Computed values

Within PBEsol on rescaled r²SCAN geometries, interstitial C in HfB2 [P6/mmm] (under 1 bar each of CH4 and H2, if no compound forms) (remark: not checked against measurements) is found to have a log10 of the solubility in C atoms per host atom (100 °C) of -79.2, a log10 of the solubility in C atoms per host atom (400 °C) of -41.6 and a log10 of the solubility in C atoms per host atom (800 °C) of -24.0.

Within r²SCAN + T-matrix, a substitutional F atom in cubic diamond (carbon) (charge -1, 2 unpaired electrons) (remark: not checked against measurements; leaves out scattering by the defect's spin or reorientation) is found to have a lowest resonant phonon-scattering frequency (sharp or broad, from the scattering phase shifts) of 7.0 THz.

Within binary-encounter-Bethe (BEB) theory on G0W0 levels//ωB97X-D3(BJ), gaseous GeH3(iPr) (name: isopropylgermane) (remark: not checked against measurements) is found to have an electron energy at the peak of the ionization cross section of 67 eV.

the reactant complex of the gas-phase abstraction MoH2(EtCp)2 + CH3 → MoH(EtCp)2 + CH4 (doublet) was studied in PBE0-D3(BJ)//ωB97X-D3(BJ) (remark: not checked against measurements), where its enthalpy at 298 K relative to the separated reactants equals -2.3 kJ/mol.

Within r²SCAN ΔSCF on r²SCAN+rVV10 geometries, a C atom (in C4H13N2Si; bonded to 3 H and N; C-N 1.45 Å; one of 2 alike) of the adsorbed product of the step O-H* + SiH(NMe2)3 → O-SiH(NMe2)2* + HNMe2 on chlorinated (0001) surface of α-Al$_2$O$_3$ carrying 5.1 terminal (singly bonded) Cl and 5.1 bridging OH per nm² (coverage 0.73 per nm²) (remark: its lab check passed, but had no case like this; the product may have lower forms) is found to have a core-level C 1s binding energy (from the vacuum level of the adsorbate-free surface, calibrated to one measured line) of 292.09 eV.

The etch step (*Ge)(*GeH)2Ge(OH) + H2O(g) + NH3(g) → (*GeH)2Ge(OH)2 + *GeH + NH3(g) (H2O breaking the Ge-Ge back bond, with NH3 as the proton's relay) on H/Ge(110) at a coverage of one H on every top-layer Ge atom (1.36 nm² cell) was studied in r²SCAN+rVV10 (remark: its k-points omit Γ, so the gap may be too wide; the saddle covers only a later part of the step), where its computed gap of the thin slab with its surface states (at the transition state) equals 1.94 eV.

Within TASK on r²SCAN geometries, GaN:Ti (P63mc, [Ti] = 1.2×10²¹ cm⁻³, 2.78% of Ga sites) (periodic array of neutral dopants, at the undoped r2SCAN lattice, site symmetry m, no spin-orbit coupling) (remark: the same calculation in HSE06 missed its lab check; another form is close in energy, and other methods may prefer it; dopant states pin the Fermi level, so the carrier count is an estimate) is found to have a Fermi level above the valence band edge of 3.376 eV and a rise of the absorption edge of 0.417 eV.

Within HSE06 on r²SCAN geometries, an O atom (bonded to 2 Ga and 1 Zn at 1.83 to 1.99 Å) in amorphous indium gallium zinc oxide with an atomic ratio of In:Ga:Zn = 1:4:1 (defect-free, quenched sample 8) (remark: such values missed their lab check; a learned potential made the glass) is found to have a quadrupole coupling C_Q of ¹⁷O of 4.86 MHz.

Within r2SCAN, the La-Cu pair ($\mathrm{La_{Hf}}$–$\mathrm{Cu_{i}}$) in monoclinic hafnium oxide [P2$_1$/c, No. 14] (net spin 1 μB at charge +1 and 0 μB at charge 0) (remark: the host also self-traps holes; such energies were too low in their lab check) is found to have a vertical emission energy if radiative (hole capture at charge 0) of 0.31 eV and a vertical photoionization energy (hole release from charge +1) of 3.22 eV.

interstitial hydrogen close to the interface of m-ZrO$_2$(001) with amorphous SiO$_2$ (0.1 Å into the amorphous SiO2 from interface 1, bonded to 1 O at charge +1, bonded to 1 Si + 1 Zr at charge -1, Fermi level at the VBM of monoclinic ZrO2, against H2 molecules) was studied in HSE06 (remark: one site in one model; the H stays a proton, with its electrons on the stack's own atoms; a charge may be bound only by the small cell; not checked against measurements), where its formation energy (charge 0) equals 1.55 eV.

Within r²SCAN ΔSCF on HSE06 geometries, an added F atom (bonded to 1 Si at 1.63 Å and 1 Hf at 2.34 Å with an angle of 124°; 0.1 Å into the amorphous HfO2 from the interface) at an O vacancy with added 2 F (charge 0; 0.5 Å into the amorphous HfO2 from the interface) in a stack of amorphous HfO$_2$/amorphous SiO$_2$ heterostructure (remark: atoms' shifts narrowly missed their lab check; one small model of the interface; includes a wider rearrangement of the stack) is found to have a core-level F 1s binding energy (from the valence band maximum of amorphous HfO2, calibrated to one measured line) of 685.69 eV.

Within HSE06 ΔSCF on r²SCAN+rVV10 geometries, a surface O atom (bonded to H and Si, and to Ga of the adsorbate; 0.1 Å above the adsorbate-free surface's top heavy atom) beside intact adsorbed Ga(tBu)3 on α-cristobalite SiO$_2$ (101) with silanol number α$_{OH}$ = 4.9 nm⁻² (single silanols) (coverage 0.61 per nm²) (remark: its lab check passed, but had no case like this) is found to have a core-level O 1s binding energy (from the vacuum level of the adsorbate-free surface, calibrated to one measured line) of 538.69 eV and a core-level O 1s binding-energy shift (relative to the substrate's own line) of 0.74 eV.

Within HSE06-D3(BJ)//r²SCAN+rVV10, the reaction Mn* + Cl* + iPrOH(g) → Mn(OiPr)* + HCl(g) at a top Mn atom (originally bonded to 5 Cl) on MnCl$_2$(10$\bar{1}$4) facet (1.58 nm² cell) (remark: not checked against measurements) is found to have a reaction energy of the ligand's uptake of 0.59 eV.

Within ωB97M-V/C-PCM//B3LYP-D4, Si-Ge bond breaking by OH⁻(aq) in SiGe modeled as a SiH(GeH$_3$)(SiH$_3$)-GeH$_3$ cluster (3 further explicit waters, etchant at 1 mol/L, associative path) (remark: this method missed its lab check; no saddle was found, so a constrained structure stands in for it) is found to have a Gibbs energy of the second transition state relative to the separated reactants (Si-Ge breaks, 25 °C) of 16.1 kJ/mol.

Within optB88-vdW//rev-vdW-DF2, cyclo-CH$_2$CH$_2$CH$_2$CH$_2$CH$_2$CH$_2$_ads at the Pt(111) surface (remark: the same calculation in rev-vdW-DF2 missed its lab check on binding energies) is found to have a harmonic free energy of adsorption at 10 Pa (200 °C) of 0.22 eV, a harmonic free energy of adsorption at 10 Pa (300 °C) of 0.45 eV and a harmonic free energy of adsorption at 10 Pa (400 °C) of 0.68 eV.

Within PBEsol, interstitial S at the 1/2⟨111⟩ edge dislocation in Ta [Im-3m] (Burgers vector 1/2⟨111⟩, line along ⟨112⟩, glide plane (110), one defect per 8.0 Å of line) (remark: the same calculation in r2SCAN missed its lab check) is found to have a binding energy to the dislocation (positive if they attract) of 1.57 eV.

Within PBEsol, Ti diffusion along the Σ5 (310)[001] symmetric tilt grain boundary in bcc W (remark: the same calculation in r2SCAN missed its lab check) is found to have a migration barrier of the pair of substitutional Ti and a vacancy on W sites (along [001]) of 2.23 eV, a migration barrier of the pair of substitutional Ti and a vacancy on W sites (along [1-30]) of 2.27 eV, a migration barrier of the Ti interstitial or interstitialcy (along [001]) of 0.83 eV and a migration barrier of the Ti interstitial or interstitialcy (along [1-30]) of 0.83 eV.

A surface Zr atom (bonded to 6 O, and to C of the adsorbate; 1.8 Å below the adsorbate-free surface's top heavy atom) beside intact adsorbed AlEt3 on surface-hydroxylated m-ZrO$_2$($\bar{1}$11) (4.5 OH_br/nm²) (coverage 0.75 per nm²) was studied in r²SCAN+rVV10 (remark: a bond of the surface opens), where its shortest bond length Zr-O equals 2.07 Å, its longest bond length Zr-O equals 2.18 Å and its bond length Zr-C (to the adsorbate) equals 2.88 Å.

Within r2SCAN, ZrO$_2$ in the antipolar Pbca structure, dual-substituted on the cation sublattice with 6.25% Ge and 6.25% Ti (stress-free, one quasi-random Zr28Ge2Ti2O64 cell) (remark: not checked against measurements; the polar phase is strongly distorted) is found to have an energy relative to the polar Pca21 phase of 38.3 meV per formula unit.

Within HSE06 on r²SCAN geometries, GaP (F-43m) with Tl on 3.12% of the Ga sites (7.7×10²⁰ cm⁻³) (periodic array of neutral dopants, at the undoped r2SCAN lattice, no spin-orbit coupling) (remark: not checked against measurements) is found to have a shift of the valence band edge on doping (aligned at the host's cores) of 0.037 eV, a spectral weight kept by the valence band edge of 97 %, a share of the valence band edge on Tl of 1.7 %, a shift of the conduction band edge on doping (aligned at the host's cores) of 0.002 eV, a spectral weight kept by the conduction band edge of 98 % and a share of the conduction band edge on Tl of 2.9 %.

Within DD-r²SCAN + one-dimensional multiphonon theory with HSE06 coupling, As on In's site in zinc-blende InP [F-43m] (net spin 0 μB at charge +2 and 1 μB at charge +1) (remark: other routes probably dominate; such values missed their lab check badly, and real capture can be far faster) is found to have a direct multiphonon capture cross-section at 300 K (hole capture at charge +1) of 1.6e-19 cm².

Within PBEsol on HSE06 geometries, Se incorporated on the O sublattice in beta-gallium oxide (charge +3, spin 1/2, on the O site with 3 Ga at a mean 1.91 Å, about C1 symmetry, nucleus: Ga with 5 O at 1.88 to 2.02 Å and 1 Se at 2.89 Å, 2.89 Å from the atom with the most spin) (remark: this charge is never the stable one; the isotropic part lacks core polarization) is found to have an isotropic ⁶⁹Ga hyperfine coupling a of -11.2 MHz and an axial ⁶⁹Ga hyperfine coupling b (A∥ = a + 2b) of 1.31 MHz.

An O atom (neighbours Ga at 1.85 Å (which has 3 O), Ga at 1.90 Å (4 O), Zn at 2.07 Å (4 O); 3.34 Å from the defect) at an O vacancy holding one H (charge 0; as H on metal; the missing O was bonded to 2 In, 1 Ga and 1 Zn; nearest metals In at 1.9 Å, In at 2.5 Å, Zn at 2.6 Å, Ga at 2.9 Å and Zn at 3.4 Å) in low-density a-InGaZnO$_4$ model with ρ = 4.75 g·cm⁻³ was studied in LAK on r²SCAN geometries (remark: not checked against measurements; a learned potential made the glass; it may ionize in a larger cell; this form is never the stable one in HSE06), where its isotropic ¹⁷O hyperfine coupling equals -90.0 MHz, its principal ¹⁷O hyperfine value (smallest in size) equals -81.0 MHz, its principal ¹⁷O hyperfine value (middle in size) equals -81.0 MHz and its principal ¹⁷O hyperfine value (largest in size) equals -108 MHz.

Within PBEsol ΔSCF on r²SCAN+rVV10 geometries, an N atom (in C4H13N2Si; bonded to 2 C and Si) of the adsorbed product of the step SiH(NMe2)3 → SiH(NMe2)2* + NMe2* on clean (100)-oriented TiN surface (coverage 0.86 per nm²) (remark: its lab check passed, but had no case like this; the program warned about the relaxation's electronic state; the product may have lower forms; the hole is probably overscreened in this small cell) is found to have a core-level N 1s binding energy (from the Fermi level, calibrated to one measured line) of 399.07 eV and a core-level N 1s binding-energy shift (relative to the substrate's own line) of 1.63 eV.

gaseous SnCl2(OEt) (name: dichloro(ethoxo)tin) was studied in binary-encounter-Bethe (BEB) theory on G0W0 levels//ωB97X-D3(BJ) (remark: this method missed its lab check), where its peak total electron-impact ionization cross section equals 18.1 Å².

Within rev-vdW-DF2, the surface reaction SiH$_2$Cl$_2$_ad → SiHCl$_2$_ad + H_ad on Si-terminated NbSi$_2$(10$\bar{1}$2) in the presence of 6.5 coadsorbed Br per nm² (1.53 nm² cell) (remark: this method missed its lab check on clean surfaces' barriers; the surface itself rearranges; the layer rearranges into a higher form than its reference, and a lower one may exist; it binds differently on the clean surface) is found to have an energy of the transition state less that on the clean surface, both relative to the gas of 1.66 eV.

A Si atom (bonded to 3 Si at 2.30 to 2.42 Å; 2.5 Å from the defect's centre; 2.3 Å into the Si from the interface) at a Si vacancy with added 2 H (charge -1; spin moment 1 μB; 3.4 Å into the Si from the interface) in a stack of SiO2 on Si(001) (model 3) was studied in HSE06 ΔSCF (remark: atoms' shifts narrowly missed their lab check; one small model of the interface; the mean of any spin-split line; the frozen core made Si's shifts 12% too large in test molecules), where its core-level Si 2p binding-energy shift (relative to the same atom without the defect) equals -1.04 eV.

Pt on Ru's site in amorphous Ru80P20 (mean over sites) was studied in PBEsol on r²SCAN geometries (remark: not checked against measurements; a learned potential made the glass; sites were chosen for an easy hop of the host's atom), where its binding energy to a neighbouring Ru vacancy (positive if they attract) equals 0.25 eV and its barrier to hop into a neighbouring Ru vacancy equals 0.97 eV.

Within r²SCAN on HSE06 geometries, the Pt-Te pair ($\mathrm{Pt_{Si}}$–$\mathrm{Te_{Si}}$) in silicon-I (charge +1, spin 1/2, about Cs symmetry, nucleus: Pt with 3 Si at 2.32 to 2.33 Å and 1 Te at 2.59 Å, part of the defect and with the most spin) is found to have a net spin on the atom (in its Voronoi cell) of 0.211 electrons.

An O atom (bonded to 4 In; 2.82 Å from the defect) at an O vacancy holding one H (charge -1; as H on metal; the missing O was bonded to 3 In; nearest metals In at 1.7 Å, In at 1.9 Å, In at 2.2 Å, In at 3.3 Å and In at 3.7 Å) in amorphous In-Zn oxide (In:Zn = 2:1) was studied in r2SCAN (remark: not checked against measurements; a learned potential made the glass; it may ionize in a larger cell; metals trap two of the electrons, and in HSE06 such forms are almost never as stable as charge +1; without the cell's charged background, about 0.2 eV higher per unit of positive charge; with the core hole its sign may differ), where its initial-state O 1s binding-energy shift (relative to its element's mean in the defect-free film) equals 0.20 eV and its initial-state O 1s binding-energy shift (relative to the same atom without the defect) equals -0.08 eV.

Within harmonic transition-state theory on RPBE//rev-vdW-DF2, the reaction Ru(EtCp)2* → Ru(cyclo[C(CH2CH3)CCHCHCH])(EtCp)* + H* on Ru(10-15) precovered with 5.9 CO per nm² (1.69 nm² cell) (remark: the barrier may be too low, as DFT didn't follow the whole path; any barrier to entering the layer is left out; may be too fast, as any rise to the separated fragments isn't counted) is found to have a log10 of the reaction probability per collision from the gas (300 °C, if the layer doesn't block it) of -13.3.

Within rev-vdW-DF2, a bilayer of H-WSeTe (Te-W-Se from the bottom) on H-WSeTe (Se-W-Te from the bottom) in AbA BcB stacking (sites lettered from the bottom, anions in capitals) (remark: not checked against measurements) is found to have a valence band maximum relative to the vacuum above of -5.504 eV and a conduction band minimum relative to the vacuum above of -4.265 eV.